Simulation summary

Task: estimate the r2SCAN+rVV10 result for LuPd (110) deposited on AlInAs2 (112) [zincblende (110)].
Answer: shortest nearest-neighbour distance across the interface 2.59 Å and interface dipole Δ -0.85 eV

Q: What does a dielectric-dependent hybrid with spin–orbit coupling give for the KTaO3/La0.5Y0.5Al0.25Sc0.75O3 heterojunction, strained to PrScO3 (001)?
A: The hole barrier from the first layer into the second layer is 0.006 eV, the computed band gap of the first layer is 3.677 eV and the computed band gap of the second layer is 6.289 eV.

Q: What does r2SCAN+rVV10 give for Al (100) deposited on Mg2PN3 (100) (remark: this method failed a lab check: work of separation)?
A: The W_sep is 1.26 J/m2.

Task: estimate the r2SCAN+rVV10 result for Ru (0001) deposited on LaMg3 (111).
Answer: W_sep 3.17 J/m2, shortest nearest-neighbour distance across the interface 2.68 Å and ΔΦ (film relative to the substrate) 1.48 eV

Q: What does r²SCAN give for the Ni2P/4H-SiC (000-1) contact?
A: The interfacial energy σ is 1.42 J/m2.

Q: What does r2SCAN with HSE06 band edges give for the V/AlGaN2 (0001) contact (remark: this method failed its lab check)?
A: The n-type barrier height is 0.47 eV and the p-type barrier height is 3.72 eV.

Task: estimate the r2SCAN+rVV10 result for I4/mmm TiAl3(001) on Cmc21 K2Se3(010).
Answer: shortest nearest-neighbour distance across the interface 2.48 Å and interface dipole Δ 0.33 eV

Task: estimate the r2SCAN+rVV10 result for SnO2 (110) deposited on SrGd2O4 (001).
Answer: W_sep 1.47 J/m2, shortest nearest-neighbour distance across the interface 1.98 Å and interface dipole Δ 1.43 eV